Relaxed structures from a DFT study of As on Si's site next to S on C's site in SiC (P63mc)

They can include metastable forms and reference structures, such as a clean host or a free molecule. Learned potentials proposed many of the starting structures, and made any amorphous part.

A periodic cell (AsC199SSi199, charge +1), relaxed in HSE06:
400
Lattice="15.3638 0 0 -7.6819 13.3055 0 0 0 20.1123" pbc="T T T"
Si 6.146 0 -0.001
Si 9.218 0 -0.001
Si 7.682 2.662 -0.001
Si 7.682 7.983 -0.001
Si -3.074 10.644 -0.001
Si 0 10.645 -0.001
Si 3.073 10.644 -0.001
C 6.146 0 1.884
C 9.218 0 1.884
C 1.539 2.659 1.875
C 4.614 2.663 1.876
C 7.682 2.662 1.884
C 10.75 2.663 1.876
C 13.824 2.659 1.875
C 0 5.326 1.875
C 3.081 5.327 1.868
C 6.147 5.323 1.884
C 9.217 5.323 1.884
C 12.283 5.327 1.868
C -4.611 7.984 1.884
C -1.541 7.987 1.876
C 1.54 7.987 1.876
C 4.611 7.984 1.884
C 7.682 7.983 1.885
C -6.146 10.643 1.884
C -3.074 10.644 1.884
C 0 10.645 1.884
C 3.073 10.644 1.884
C 6.146 10.643 1.884
C -4.609 13.3 1.876
C 4.608 13.3 1.876
C 7.682 13.296 1.868
Si 0 1.761 2.488
Si 3.082 1.769 2.495
Si 6.146 1.774 2.51
Si 9.217 1.774 2.51
Si 12.281 1.769 2.495
Si -1.548 4.442 2.488
Si 1.547 4.442 2.488
Si 4.61 4.436 2.507
Si 7.682 4.436 2.512
Si 10.753 4.436 2.507
Si -3.074 7.097 2.507
Si 0 7.108 2.495
Si 3.074 7.097 2.507
Si 6.146 7.097 2.512
Si 9.218 7.097 2.512
Si -4.61 9.757 2.512
Si -1.537 9.758 2.51
Si 1.537 9.758 2.51
Si 4.609 9.757 2.512
Si 7.682 9.757 2.512
Si -6.146 12.417 2.507
Si -3.072 12.418 2.51
Si 0 12.419 2.511
Si 3.072 12.418 2.51
Si 6.145 12.417 2.507
C 0 1.742 4.366
C 3.091 1.764 4.375
C 6.148 1.774 4.403
C 9.215 1.774 4.403
C 12.272 1.764 4.375
C 4.613 4.435 4.403
C 7.682 4.436 4.405
C 10.75 4.435 4.403
C -1.564 4.451 4.367
C 1.564 4.451 4.367
C -3.075 7.1 4.403
C 0 7.118 4.375
C 3.075 7.1 4.403
C 6.146 7.097 4.406
C 9.218 7.097 4.406
C -4.61 9.757 4.405
C -1.537 9.76 4.403
C 1.537 9.76 4.403
C 4.609 9.757 4.405
C 7.682 9.757 4.406
C -6.144 12.415 4.403
C -3.071 12.416 4.403
C 0 12.419 4.404
C 3.071 12.416 4.403
C 6.143 12.415 4.403
Si 3.076 0 5.015
Si 6.146 0 5.021
Si 9.218 0 5.021
Si 12.287 0 5.015
Si 1.544 2.657 4.957
Si 4.611 2.658 5.015
Si 7.682 2.661 5.021
Si 10.752 2.658 5.015
Si 13.82 2.657 4.957
Si 0 5.331 4.957
Si 3.078 5.326 5.013
Si 6.147 5.322 5.023
Si 9.217 5.322 5.023
Si 12.285 5.326 5.013
Si -4.61 7.985 5.023
Si -1.535 7.987 5.015
Si 1.535 7.987 5.015
Si 4.61 7.985 5.023
Si 7.682 7.983 5.024
Si -6.145 10.643 5.023
Si -3.073 10.645 5.021
Si 0 10.645 5.021
Si 3.072 10.645 5.021
Si 6.144 10.643 5.023
Si 7.682 13.299 5.013
As 0 3.548 6.73
C 0 0.004 6.919
C 6.147 -0.001 6.911
C 9.216 -0.001 6.911
C 1.648 2.597 6.878
C 13.715 2.597 6.878
C 4.622 2.659 6.91
C 7.682 2.66 6.911
C 10.742 2.659 6.91
C -3.069 5.32 6.919
C 3.069 5.32 6.919
C 6.146 5.323 6.914
C 9.218 5.323 6.914
C 0 5.452 6.878
C -4.61 7.984 6.914
C -1.54 7.996 6.91
C 1.54 7.996 6.91
C 4.609 7.984 6.914
C 7.682 7.983 6.913
C -6.146 10.644 6.914
C -3.072 10.645 6.911
C 0 10.647 6.911
C 3.071 10.645 6.911
C 6.146 10.644 6.914
C -4.601 13.296 6.91
C 4.6 13.296 6.91
Si 1.553 0.861 7.543
Si 4.614 0.884 7.537
Si 7.682 0.886 7.538
Si 10.75 0.884 7.537
Si 13.811 0.861 7.543
Si 3.104 3.547 7.543
Si 6.153 3.548 7.536
Si 9.21 3.548 7.536
Si 12.26 3.547 7.543
Si -1.551 6.237 7.543
Si 1.551 6.237 7.543
Si 4.613 6.212 7.541
Si 7.682 6.211 7.54
Si 10.751 6.212 7.541
Si -3.077 8.878 7.536
Si 0 8.876 7.537
Si 3.076 8.878 7.536
Si 6.147 8.87 7.54
Si 9.217 8.87 7.54
Si -4.605 11.525 7.536
Si -1.536 11.532 7.538
Si 1.535 11.532 7.538
Si 4.605 11.525 7.536
Si 7.682 11.527 7.541
C 1.551 0.857 9.446
C 4.613 0.885 9.436
C 7.682 0.887 9.434
C 10.751 0.885 9.436
C 13.813 0.857 9.446
S 0 3.548 9.4
C 3.106 3.551 9.446
C 6.156 3.551 9.432
C 9.208 3.551 9.432
C 12.257 3.551 9.446
C -1.556 6.237 9.446
C 1.555 6.237 9.446
C 4.611 6.211 9.436
C 7.682 6.211 9.434
C 10.753 6.211 9.436
C -3.08 8.878 9.432
C 0 8.875 9.436
C 3.08 8.878 9.432
C 6.147 8.87 9.434
C 9.217 8.87 9.434
C -4.606 11.521 9.432
C -1.537 11.532 9.434
C 1.536 11.532 9.434
C 4.606 11.521 9.432
C 7.682 11.529 9.436
Si 4.648 2.655 10.064
Si 7.682 2.659 10.057
Si 10.716 2.655 10.064
Si 3.088 5.331 10.074
Si 6.15 5.324 10.057
Si 9.213 5.324 10.057
Si 12.276 5.331 10.074
Si -1.551 8.02 10.064
Si 1.55 8.02 10.064
Si 4.613 7.987 10.057
Si 7.682 7.984 10.056
Si 10.751 7.987 10.057
Si -3.071 10.646 10.057
Si 3.071 10.646 10.057
Si 6.145 10.64 10.057
Si 9.219 10.64 10.057
Si 0 10.651 10.058
Si -4.585 13.275 10.064
Si -1.531 13.302 10.058
Si 1.531 13.302 10.058
Si 4.584 13.275 10.064
Si 7.682 13.288 10.074
Si 1.736 2.546 10.155
Si 13.627 2.546 10.155
Si 0 5.553 10.155
C 6.147 -0.001 11.944
C 9.217 -0.001 11.944
C 4.616 2.659 11.949
C 7.682 2.661 11.943
C 10.748 2.659 11.949
C 6.146 5.322 11.942
C 9.217 5.322 11.942
C -4.61 7.984 11.942
C -1.538 7.991 11.95
C 1.537 7.991 11.95
C 4.609 7.984 11.942
C 7.682 7.984 11.941
C -6.145 10.644 11.942
C -3.073 10.645 11.943
C 0 10.646 11.944
C 3.072 10.645 11.943
C 6.145 10.644 11.942
C -4.604 13.301 11.949
C 4.603 13.301 11.949
C 1.556 2.65 11.984
C 13.807 2.65 11.984
C 0 5.346 11.985
C 3.076 5.325 11.951
C 12.287 5.325 11.951
C 7.682 13.301 11.951
Si 0 1.758 12.59
Si 3.1 1.758 12.609
Si 6.153 1.771 12.579
Si 9.211 1.771 12.579
Si 12.263 1.758 12.609
Si -1.55 4.443 12.59
Si 1.55 4.443 12.59
Si 4.617 4.435 12.58
Si 7.682 4.435 12.574
Si 10.747 4.435 12.58
Si -3.077 7.104 12.58
Si 0 7.129 12.609
Si 3.076 7.104 12.58
Si 6.147 7.097 12.573
Si 9.217 7.097 12.573
Si -4.609 9.758 12.574
Si -1.537 9.766 12.579
Si 1.537 9.766 12.579
Si 4.609 9.758 12.574
Si 7.682 9.756 12.573
Si -6.141 12.412 12.58
Si -3.066 12.414 12.579
Si 0 12.419 12.576
Si 3.066 12.414 12.579
Si 6.141 12.412 12.58
C 0 1.774 14.469
C 3.08 1.77 14.482
C 6.147 1.773 14.467
C 9.216 1.773 14.467
C 12.284 1.77 14.482
C -1.537 4.436 14.469
C 1.537 4.436 14.469
C 4.61 4.434 14.467
C 7.682 4.435 14.463
C 10.753 4.434 14.467
C -3.073 7.098 14.467
C 0 7.105 14.482
C 3.072 7.098 14.467
C 6.145 7.096 14.462
C 9.218 7.096 14.462
C -4.609 9.758 14.463
C -1.536 9.76 14.467
C 1.536 9.76 14.467
C 4.608 9.758 14.463
C 7.682 9.758 14.462
C -6.144 12.418 14.467
C -3.071 12.418 14.467
C 0 12.419 14.465
C 3.071 12.418 14.467
C 6.144 12.418 14.467
Si 6.147 -0.001 15.09
Si 9.216 -0.001 15.09
Si 1.539 2.66 15.094
Si 4.616 2.662 15.096
Si 7.682 2.662 15.089
Si 10.747 2.662 15.096
Si 13.825 2.66 15.094
Si 0 5.325 15.094
Si 3.076 5.325 15.091
Si 6.148 5.323 15.087
Si 9.216 5.323 15.087
Si 12.287 5.325 15.091
Si -4.611 7.985 15.087
Si -1.54 7.99 15.096
Si 1.54 7.99 15.096
Si 4.611 7.985 15.087
Si 7.682 7.983 15.086
Si -6.146 10.642 15.087
Si -3.073 10.644 15.089
Si 0 10.647 15.09
Si 3.073 10.644 15.089
Si 6.145 10.642 15.087
Si -4.606 13.299 15.096
Si 4.606 13.299 15.096
Si 7.682 13.301 15.091
C 0 -0.001 16.971
C 6.146 0 16.972
C 9.218 0 16.972
C -1.537 2.661 16.972
C 1.537 2.661 16.972
C 4.612 2.662 16.974
C 7.682 2.661 16.971
C 10.752 2.662 16.974
C -3.074 5.323 16.971
C 0 5.323 16.972
C 3.074 5.323 16.971
C 6.147 5.323 16.969
C 9.217 5.323 16.969
C -4.61 7.984 16.969
C -1.538 7.986 16.974
C 1.538 7.986 16.974
C 4.61 7.984 16.969
C 7.682 7.983 16.969
C -6.145 10.643 16.969
C -3.073 10.644 16.971
C 0 10.645 16.972
C 3.073 10.644 16.971
C 6.145 10.643 16.969
C -4.608 13.303 16.974
C 4.608 13.303 16.974
Si 1.537 0.885 17.6
Si 4.61 0.886 17.602
Si 7.682 0.888 17.602
Si 10.753 0.886 17.602
Si 13.827 0.885 17.6
Si 0 3.548 17.6
Si 3.075 3.549 17.6
Si 6.148 3.55 17.601
Si 9.216 3.55 17.601
Si 12.289 3.549 17.6
Si -1.538 6.211 17.6
Si 1.538 6.211 17.6
Si 4.612 6.211 17.598
Si 7.682 6.21 17.6
Si 10.752 6.211 17.598
Si -3.075 8.872 17.601
Si 0 8.872 17.602
Si 3.075 8.872 17.601
Si 6.146 8.87 17.6
Si 9.217 8.87 17.6
Si -4.61 11.529 17.601
Si -1.537 11.531 17.602
Si 1.537 11.531 17.602
Si 4.609 11.529 17.601
Si 7.682 11.528 17.598
C 1.537 0.886 19.486
C 4.61 0.887 19.49
C 7.682 0.888 19.491
C 10.754 0.887 19.49
C 13.827 0.886 19.486
C 0 3.548 19.487
C 3.074 3.549 19.486
C 12.289 3.549 19.486
C 6.147 3.55 19.489
C 9.216 3.55 19.489
C -1.538 6.21 19.486
C 1.538 6.21 19.486
C 4.613 6.212 19.485
C 7.682 6.21 19.489
C 10.751 6.212 19.485
C -3.075 8.871 19.489
C 0 8.871 19.49
C 3.075 8.871 19.489
C 6.146 8.87 19.489
C 9.217 8.87 19.489
C -4.61 11.529 19.489
C -1.537 11.531 19.491
C 1.537 11.531 19.491
C 4.61 11.529 19.489
C 7.682 11.527 19.485
Si 1.538 2.66 20.105
Si 4.612 2.663 20.107
Si 10.752 2.663 20.107
Si 13.826 2.66 20.105
Si 0 5.324 20.105
Si 3.077 5.325 20.102
Si 6.147 5.324 20.11
Si 9.217 5.324 20.11
Si 12.286 5.325 20.102
Si -4.611 7.984 20.11
Si -1.539 7.985 20.107
Si 1.539 7.985 20.107
Si 4.611 7.984 20.11
Si -6.146 10.643 20.11
Si 6.146 10.643 20.11
Si -4.609 13.303 20.107
Si 4.609 13.303 20.107
Si 7.682 13.3 20.102

A periodic cell (AsC199SSi199, charge +3), relaxed in DD-r2SCAN (15.1% exact exchange):
400
Lattice="15.3472 0 0 -7.6736 13.291 0 0 0 20.0951" pbc="T T T"
C 3.07 -0.001 1.882
C 6.139 0 1.883
C 9.207 0 1.882
C -1.536 2.658 1.897
C 1.545 2.661 1.87
C 4.606 2.66 1.881
C 7.671 2.66 1.882
C 10.732 2.662 1.871
C 0.007 5.325 1.87
C 3.072 5.318 1.88
C 6.139 5.318 1.883
C 9.206 5.318 1.881
C 12.269 5.325 1.87
C -4.607 7.976 1.882
C -1.536 7.977 1.882
C 1.536 7.977 1.881
C 4.604 7.975 1.883
C 7.672 7.975 1.883
C -6.139 10.631 1.882
C -3.07 10.633 1.883
C -0.001 10.634 1.883
C 3.069 10.631 1.882
C 6.138 10.631 1.881
C 4.601 13.281 1.871
C 7.676 13.28 1.87
Si 0.029 1.753 2.45
Si 3.08 1.769 2.495
Si 6.14 1.771 2.504
Si 9.199 1.77 2.501
Si 12.245 1.754 2.455
Si 1.542 4.435 2.486
Si 4.607 4.431 2.504
Si 7.671 4.431 2.505
Si 10.736 4.434 2.494
Si -1.537 4.466 2.45
Si -3.073 7.098 2.5
Si 0.002 7.101 2.495
Si 3.071 7.092 2.504
Si 6.139 7.089 2.507
Si 9.206 7.091 2.505
Si -4.604 9.748 2.505
Si 1.533 9.749 2.504
Si 4.603 9.745 2.505
Si 7.674 9.745 2.505
Si -1.535 9.751 2.506
Si -6.133 12.398 2.5
Si -3.067 12.404 2.506
Si -0.002 12.404 2.507
Si 3.062 12.399 2.501
Si 6.138 12.398 2.494
C 0.026 1.756 4.364
C 3.075 1.77 4.398
C 6.139 1.77 4.398
C 9.205 1.772 4.4
C 12.25 1.757 4.366
C 1.538 4.433 4.393
C 4.605 4.43 4.401
C 7.672 4.43 4.401
C 10.74 4.433 4.396
C -1.536 4.462 4.364
C -3.071 7.092 4.399
C 0 7.096 4.398
C 3.069 7.09 4.401
C 6.138 7.089 4.402
C 9.207 7.09 4.401
C -4.603 9.748 4.399
C -1.535 9.748 4.401
C 1.533 9.749 4.398
C 4.603 9.747 4.401
C 7.674 9.746 4.401
C -6.138 12.403 4.399
C -3.07 12.405 4.401
C 0 12.406 4.402
C 3.067 12.404 4.4
C 6.138 12.402 4.396
Si -1.536 2.658 4.621
Si 6.139 -0.001 5.02
Si 1.556 2.664 4.967
Si 4.614 2.66 5.013
Si 7.667 2.659 5.015
Si 10.721 2.669 5.002
Si 0.015 5.333 4.967
Si 3.082 5.324 5.013
Si 6.14 5.319 5.019
Si 9.198 5.323 5.017
Si 12.256 5.331 5.001
Si -1.538 7.982 5.016
Si 1.54 7.984 5.013
Si 4.607 7.975 5.019
Si 7.672 7.974 5.02
Si 10.737 7.981 5.015
Si -3.069 10.634 5.019
Si -0.001 10.635 5.02
Si 3.067 10.628 5.015
Si 6.138 10.622 5.017
Si 9.21 10.626 5.015
Si -4.6 13.285 5.016
Si 1.531 13.29 5.019
Si 4.602 13.268 5.002
Si 7.674 13.266 5.001
S 13.762 2.63 6.839
C 3.072 -0.001 6.906
C 9.208 0 6.908
C 1.597 2.636 6.886
C 4.617 2.652 6.902
C 7.661 2.653 6.903
C 10.708 2.656 6.903
C -3.085 5.347 6.904
C 3.072 5.319 6.907
C 6.138 5.316 6.907
C 9.203 5.319 6.907
C 0.011 5.383 6.886
C -4.607 7.988 6.903
C -1.535 7.979 6.906
C 1.535 7.99 6.902
C 4.603 7.976 6.907
C 7.673 7.975 6.907
C -6.129 10.625 6.903
C -3.068 10.635 6.906
C -0.002 10.635 6.906
C 3.058 10.625 6.903
C 6.138 10.628 6.907
C -7.656 13.263 6.904
C -1.535 13.289 6.906
C 4.584 13.263 6.903
Si 4.613 0.881 7.541
Si 7.668 0.883 7.54
Si 6.143 3.547 7.54
Si 9.158 3.55 7.541
Si 3.143 3.56 7.548
Si 4.617 6.21 7.54
Si 7.666 6.208 7.539
Si 10.709 6.243 7.542
Si 1.584 6.259 7.548
Si -3.073 8.871 7.54
Si -0.001 8.872 7.541
Si 3.073 8.864 7.54
Si 6.139 8.853 7.539
Si 9.205 8.86 7.54
Si -4.598 11.511 7.54
Si -1.535 11.52 7.539
Si 1.528 11.517 7.54
Si 4.583 11.474 7.541
Si 7.691 11.47 7.542
Si 13.81 0.59 7.638
Si 1.554 0.845 7.562
Si 10.724 0.876 7.556
As 0.211 3.667 7.619
Si 12.02 3.691 7.638
Si -1.561 6.241 7.562
C 1.534 0.885 9.437
C 4.604 0.886 9.428
C 7.672 0.886 9.428
C 10.742 0.886 9.437
C 3.074 3.545 9.428
C 6.138 3.545 9.427
C 9.202 3.545 9.428
C -1.537 6.203 9.437
C 1.537 6.207 9.428
C 4.604 6.203 9.427
C 7.671 6.204 9.427
C 10.739 6.207 9.428
C -3.071 8.862 9.427
C -0.001 8.862 9.428
C 3.069 8.861 9.427
C 6.138 8.859 9.427
C 9.207 8.861 9.427
C -4.605 11.518 9.427
C -1.535 11.519 9.427
C 1.534 11.519 9.428
C 4.601 11.514 9.428
C 7.675 11.515 9.428
C 13.812 0.864 9.452
C 0.018 3.555 9.491
C 12.258 3.556 9.452
Si 1.583 2.635 10.094
Si 10.711 2.648 10.081
Si 13.784 2.643 10.068
Si 4.617 2.653 10.06
Si 7.666 2.655 10.058
Si -3.08 5.344 10.084
Si 3.079 5.323 10.063
Si 6.14 5.317 10.055
Si 9.199 5.321 10.058
Si 0.003 5.371 10.094
Si -4.607 7.983 10.058
Si -1.537 7.993 10.061
Si 1.536 7.989 10.06
Si 4.605 7.976 10.055
Si 7.672 7.975 10.055
Si -6.134 10.627 10.058
Si -3.067 10.635 10.055
Si -0.003 10.636 10.055
Si 3.062 10.629 10.058
Si 6.137 10.624 10.058
Si -7.655 13.269 10.084
Si -4.59 13.281 10.061
Si -1.533 13.288 10.055
Si 1.524 13.285 10.059
Si 4.578 13.27 10.081
C 3.07 -0.001 11.936
C 6.138 0 11.934
C 9.206 0 11.936
C -1.535 2.659 11.926
C 1.537 2.658 11.947
C 4.604 2.658 11.935
C 7.672 2.658 11.935
C 10.739 2.658 11.944
C -3.072 5.32 11.945
C 0.001 5.32 11.947
C 3.069 5.317 11.935
C 6.138 5.317 11.933
C 9.207 5.317 11.934
C -4.605 7.976 11.935
C -1.536 7.976 11.936
C 1.534 7.976 11.935
C 4.604 7.975 11.933
C 7.673 7.975 11.933
C -6.139 10.633 11.935
C -3.07 10.633 11.934
C -0.001 10.633 11.934
C 3.068 10.633 11.935
C 6.138 10.632 11.934
C -7.672 13.288 11.945
C 4.601 13.288 11.944
Si 0.002 1.767 12.574
Si 3.079 1.767 12.577
Si 6.14 1.77 12.568
Si 9.2 1.769 12.573
Si 12.27 1.768 12.573
Si -1.539 4.436 12.574
Si 1.542 4.435 12.577
Si 4.608 4.431 12.568
Si 7.671 4.431 12.567
Si 10.735 4.434 12.574
Si -3.072 7.098 12.574
Si 0 7.101 12.577
Si 3.071 7.092 12.568
Si 6.139 7.089 12.566
Si 9.206 7.091 12.567
Si -4.604 9.748 12.568
Si 1.533 9.749 12.568
Si 4.603 9.745 12.567
Si 7.674 9.745 12.567
Si -1.535 9.751 12.568
Si -6.133 12.399 12.574
Si -3.067 12.403 12.568
Si -0.003 12.404 12.568
Si 3.062 12.401 12.573
Si 6.137 12.398 12.574
C -0.002 1.773 14.452
C 3.07 1.772 14.456
C 6.138 1.772 14.452
C 9.207 1.772 14.455
C 12.278 1.773 14.452
C -1.535 4.43 14.452
C 1.535 4.431 14.455
C 4.604 4.43 14.452
C 7.673 4.43 14.452
C 10.741 4.431 14.454
C -3.07 7.09 14.455
C -0.001 7.09 14.456
C 3.069 7.089 14.452
C 6.138 7.089 14.451
C 9.208 7.089 14.452
C -4.604 9.747 14.452
C -1.535 9.748 14.453
C 1.534 9.747 14.452
C 4.603 9.747 14.452
C 7.673 9.747 14.452
C -6.138 12.405 14.455
C -3.07 12.405 14.453
C -0.001 12.405 14.453
C 3.068 12.405 14.455
C 6.138 12.404 14.454
Si 6.138 0 15.076
Si 9.206 -0.001 15.077
Si -1.536 2.658 15.077
Si 1.536 2.659 15.076
Si 4.606 2.659 15.076
Si 7.671 2.659 15.075
Si 10.74 2.659 15.076
Si -3.072 5.318 15.076
Si 0 5.318 15.076
Si 3.072 5.319 15.075
Si 6.139 5.318 15.074
Si 9.205 5.318 15.075
Si -4.606 7.976 15.075
Si -1.536 7.978 15.077
Si 1.536 7.977 15.076
Si 4.605 7.975 15.074
Si 7.673 7.975 15.074
Si -6.139 10.631 15.075
Si -3.07 10.633 15.075
Si -0.001 10.634 15.076
Si 3.068 10.632 15.075
Si 6.138 10.63 15.075
Si -7.674 13.289 15.076
Si -4.603 13.289 15.077
Si 4.603 13.289 15.076
C -0.001 0 16.956
C 3.07 0 16.957
C 6.138 0 16.957
C 9.207 0 16.957
C 12.277 0 16.956
C -1.535 2.659 16.956
C 1.534 2.659 16.956
C 4.605 2.658 16.956
C 7.672 2.658 16.956
C 10.742 2.659 16.956
C -3.07 5.317 16.956
C 0 5.317 16.956
C 3.07 5.317 16.955
C 6.138 5.317 16.956
C 9.207 5.317 16.955
C -4.605 7.976 16.956
C -1.535 7.976 16.957
C 1.534 7.976 16.956
C 4.604 7.975 16.956
C 7.673 7.975 16.956
C -6.139 10.632 16.956
C -3.07 10.633 16.957
C -0.001 10.633 16.957
C 3.068 10.633 16.956
C 6.138 10.632 16.955
Si 1.536 0.885 17.58
Si 4.605 0.886 17.583
Si 7.672 0.886 17.583
Si 10.74 0.885 17.58
Si 13.812 0.885 17.579
Si 0 3.545 17.579
Si 3.072 3.546 17.579
Si 6.139 3.546 17.582
Si 9.205 3.546 17.58
Si 12.276 3.545 17.579
Si -1.536 6.205 17.58
Si 1.537 6.205 17.579
Si 4.605 6.204 17.582
Si 7.672 6.204 17.582
Si 10.74 6.205 17.579
Si -3.071 8.862 17.583
Si 0 8.862 17.583
Si 3.07 8.861 17.583
Si 6.138 8.86 17.582
Si 9.207 8.861 17.583
Si -4.604 11.518 17.583
Si -1.535 11.519 17.583
Si 1.534 11.519 17.583
Si 4.603 11.516 17.58
Si 7.673 11.516 17.58
C 1.535 0.885 19.47
C 4.604 0.887 19.474
C 7.673 0.887 19.474
C 10.741 0.886 19.471
C 13.812 0.886 19.473
C 0 3.545 19.474
C 3.072 3.547 19.469
C 6.139 3.546 19.473
C 9.205 3.547 19.47
C 12.277 3.545 19.473
C -1.536 6.204 19.47
C 1.537 6.205 19.469
C 4.605 6.204 19.473
C 7.672 6.204 19.473
C 10.739 6.205 19.469
C -3.071 8.861 19.474
C 0 8.862 19.474
C 3.07 8.861 19.473
C 6.138 8.86 19.473
C 9.207 8.861 19.473
C -4.605 11.519 19.474
C -1.535 11.519 19.474
C 1.534 11.519 19.474
C 4.604 11.516 19.47
C 7.673 11.516 19.469
Si 6.139 0 20.09
Si 9.205 -0.001 20.088
Si -1.536 2.658 20.077
Si 1.541 2.659 20.074
Si 4.606 2.659 20.087
Si 7.671 2.659 20.088
Si 10.735 2.659 20.077
Si 0.004 5.323 20.074
Si 3.072 5.319 20.085
Si 6.139 5.317 20.09
Si 9.205 5.318 20.087
Si 12.272 5.322 20.076
Si -4.606 7.977 20.088
Si -1.536 7.978 20.087
Si 1.535 7.977 20.087
Si 4.604 7.975 20.09
Si 7.673 7.975 20.09
Si -6.139 10.631 20.088
Si -3.069 10.634 20.09
Si -0.001 10.634 20.09
Si 3.068 10.632 20.088
Si 6.138 10.63 20.087
Si -4.602 13.289 20.087
Si 4.601 13.285 20.077
Si 7.675 13.284 20.076
